## CaIn2P2 (space group P63/mmc)
r2SCAN+rVV10 results
net magnetic moment: 0.00 μB/atom